Calculations on tetragonal ZrRuPtIn (I4̄m2, #119) with r²SCAN yield a volume-specific absorption cross-section σ_abs/V of a small sphere in H₂O (400–700 nm) of 11 μm²/μm³ and a volume-specific absorption cross-section σ_abs/V of a small sphere in H₂O (700–1350 nm) of 4.3 μm²/μm³.
Calculations on tetragonal Fe₅CoRh₂ (I4/mmm, #139) with r²SCAN yield a volume-specific absorption cross-section σ_abs/V of a small sphere in H₂O (400–700 nm) of 11 μm²/μm³ and a volume-specific absorption cross-section σ_abs/V of a small sphere in H₂O (700–1350 nm) of 4.9 μm²/μm³.
With r²SCAN, we obtain for hexagonal Y₃RhIr₂Sn₃ (P6̄2m, #189) a volume-specific absorption cross-section σ_abs/V of a small sphere in H₂O (400–700 nm) of 12 μm²/μm³ and a volume-specific absorption cross-section σ_abs/V of a small sphere in H₂O (700–1350 nm) of 6.2 μm²/μm³.
With r²SCAN, we obtain for monoclinic Ni₈GaB₂ (C2/m, #12) a volume-specific absorption cross-section σ_abs/V of a small sphere in H₂O (400–700 nm) of 21 μm²/μm³ and a volume-specific absorption cross-section σ_abs/V of a small sphere in H₂O (700–1350 nm) of 4.4 μm²/μm³.
Calculations on CaCu8Sn3 (P3m1) with r²SCAN yield a volume-specific absorption cross-section σ_abs/V of a small sphere in H₂O (400–700 nm) of 14 μm²/μm³ and a volume-specific absorption cross-section σ_abs/V of a small sphere in H₂O (700–1350 nm) of 2.7 μm²/μm³.
Calculations on tetragonal NiRh₅Ga₄ (P4/mmm, #123) with r²SCAN yield a volume-specific absorption cross-section σ_abs/V of a small sphere in H₂O (400–700 nm) of 14 μm²/μm³ and a volume-specific absorption cross-section σ_abs/V of a small sphere in H₂O (700–1350 nm) of 4.4 μm²/μm³.
With r²SCAN, we obtain for Ni5RuZn4 (P4/mmm) a volume-specific absorption cross-section σ_abs/V of a small sphere in H₂O (400–700 nm) of 18 μm²/μm³ and a volume-specific absorption cross-section σ_abs/V of a small sphere in H₂O (700–1350 nm) of 4.0 μm²/μm³.
With r²SCAN, we obtain for tetragonal SrY₃Zn₄ (P4/mmm, #123) a volume-specific absorption cross-section σ_abs/V of a small sphere in H₂O (400–700 nm) of 18 μm²/μm³ and a volume-specific absorption cross-section σ_abs/V of a small sphere in H₂O (700–1350 nm) of 7.9 μm²/μm³.
With r²SCAN, we obtain for cubic PdPtAuBi (F4̄3m, #216) a volume-specific absorption cross-section σ_abs/V of a small sphere in H₂O (400–700 nm) of 14 μm²/μm³ and a volume-specific absorption cross-section σ_abs/V of a small sphere in H₂O (700–1350 nm) of 6.3 μm²/μm³.
With r²SCAN, we obtain for orthorhombic Nb₁₂PtSn₃ (Pmmm, #47) a volume-specific absorption cross-section σ_abs/V of a small sphere in H₂O (400–700 nm) of 12 μm²/μm³ and a volume-specific absorption cross-section σ_abs/V of a small sphere in H₂O (700–1350 nm) of 3.5 μm²/μm³.
Calculations on cubic TaRuRhZn (F4̄3m, #216) with r²SCAN yield a volume-specific absorption cross-section σ_abs/V of a small sphere in H₂O (400–700 nm) of 7.8 μm²/μm³ and a volume-specific absorption cross-section σ_abs/V of a small sphere in H₂O (700–1350 nm) of 3.2 μm²/μm³.
Calculations on orthorhombic La₃Rh₄Zn₄ (Immm, #71) with r²SCAN yield a volume-specific absorption cross-section σ_abs/V of a small sphere in H₂O (400–700 nm) of 14 μm²/μm³ and a volume-specific absorption cross-section σ_abs/V of a small sphere in H₂O (700–1350 nm) of 4.2 μm²/μm³.
Calculations on orthorhombic Ni₂ZnIn₂ (Immm, #71) with r²SCAN yield a volume-specific absorption cross-section σ_abs/V of a small sphere in H₂O (400–700 nm) of 14 μm²/μm³ and a volume-specific absorption cross-section σ_abs/V of a small sphere in H₂O (700–1350 nm) of 6.6 μm²/μm³.
Calculations on orthorhombic MgAu₂In (Pmmn, #59) with r²SCAN yield a volume-specific absorption cross-section σ_abs/V of a small sphere in H₂O (400–700 nm) of 9.8 μm²/μm³ and a volume-specific absorption cross-section σ_abs/V of a small sphere in H₂O (700–1350 nm) of 2.8 μm²/μm³.
With r²SCAN, we obtain for Tm4Ir7Ge6 (Im-3m) a volume-specific absorption cross-section σ_abs/V of a small sphere in H₂O (400–700 nm) of 7.7 μm²/μm³ and a volume-specific absorption cross-section σ_abs/V of a small sphere in H₂O (700–1350 nm) of 3.1 μm²/μm³.
With r²SCAN, we obtain for MgNiPdZn (F-43m) a volume-specific absorption cross-section σ_abs/V of a small sphere in H₂O (400–700 nm) of 24 μm²/μm³ and a volume-specific absorption cross-section σ_abs/V of a small sphere in H₂O (700–1350 nm) of 5.8 μm²/μm³.
With r²SCAN, we obtain for hexagonal MnNi₃ (P6₃/mmc, #194) a volume-specific absorption cross-section σ_abs/V of a small sphere in H₂O (400–700 nm) of 12 μm²/μm³ and a volume-specific absorption cross-section σ_abs/V of a small sphere in H₂O (700–1350 nm) of 4.7 μm²/μm³.
With r²SCAN, we obtain for rhombohedral Ni₄Ga₃Al (R3, #146) a volume-specific absorption cross-section σ_abs/V of a small sphere in H₂O (400–700 nm) of 14 μm²/μm³ and a volume-specific absorption cross-section σ_abs/V of a small sphere in H₂O (700–1350 nm) of 4.9 μm²/μm³.
With r²SCAN, we obtain for hexagonal BaPt₃Ag₂ (P6/mmm, #191) a volume-specific absorption cross-section σ_abs/V of a small sphere in H₂O (400–700 nm) of 16 μm²/μm³ and a volume-specific absorption cross-section σ_abs/V of a small sphere in H₂O (700–1350 nm) of 3.9 μm²/μm³.
Calculations on SrPd2In (Pmma) with r²SCAN yield a volume-specific absorption cross-section σ_abs/V of a small sphere in H₂O (400–700 nm) of 24 μm²/μm³ and a volume-specific absorption cross-section σ_abs/V of a small sphere in H₂O (700–1350 nm) of 5.8 μm²/μm³.
With r²SCAN, we obtain for tetragonal TaIrAl₂ (P4/mmm, #123) a volume-specific absorption cross-section σ_abs/V of a small sphere in H₂O (400–700 nm) of 13 μm²/μm³ and a volume-specific absorption cross-section σ_abs/V of a small sphere in H₂O (700–1350 nm) of 4.9 μm²/μm³.
Calculations on orthorhombic Ti₃CuC (Cmcm, #63) with r²SCAN yield a volume-specific absorption cross-section σ_abs/V of a small sphere in H₂O (400–700 nm) of 17 μm²/μm³ and a volume-specific absorption cross-section σ_abs/V of a small sphere in H₂O (700–1350 nm) of 5.0 μm²/μm³.
With r²SCAN, we obtain for pyrochlore Lu₂Rh₂O₇ a volume-specific absorption cross-section σ_abs/V of a small sphere in H₂O (400–700 nm) of 2.2 μm²/μm³ and a volume-specific absorption cross-section σ_abs/V of a small sphere in H₂O (700–1350 nm) of 8.4 μm²/μm³.
With r2SCAN+rVV10, we obtain for monoclinic ZrVS₄ (C2/m, #12) a volume-specific absorption cross-section σ_abs/V of a small sphere in H₂O (400–700 nm) of 13 μm²/μm³ and a volume-specific absorption cross-section σ_abs/V of a small sphere in H₂O (700–1350 nm) of 4.7 μm²/μm³.